Computed values

| Compound | Symmetry | Case | Functional | Remark | Result |
|---|---|---|---|---|---|
| Cu2InGaO4 | P-3m1 | - | PBE+U+D3(BJ) | doubtful | hole mass (harmonic mean over directions) 1.953 m_e |
| monoclinic VTaSe5 | Pm | - | optB88-vdW | doubtful: the gap is so narrow that the bands may be inverted | hole mass (harmonic mean over directions) 1.430 m_e |
| monoclinic ordered Sc0.75In0.25N | P2_1/m | +1.5% [100] uniaxial strain, lateral dimensions fixed | r²SCAN | - | hole mass (harmonic mean over directions) 0.644 m_e; energy relative to the unstrained cell 2.938 meV/atom; uniaxial stress, positive in tension 5.735 GPa |
| orthorhombic AlB3N4 | Pmm2 | at 4.5 GPa | GLLB-SC | doubtful | hole mass (harmonic mean over directions) 1.156 m_e |
| rhombohedral WSnAg2O6 | R-3 | - | LAK | - | hole mass (harmonic mean over directions) 2.022 m_e |
| rhombohedral ZnPbS2 | R-3m | - | r²SCAN+rVV10 | - | hole mass (harmonic mean over directions) 0.333 m_e |
| orthorhombic ordered Sn0.5Ge0.5Se0.5Te0.5 | Pmn2_1 | - | GLLB-SC | - | hole mass (harmonic mean over directions) 0.204 m_e |
| cubic perovskite BiAlO3 | - | - | r²SCAN+rVV10 | doubtful | hole mass (harmonic mean over directions) 1.194 m_e |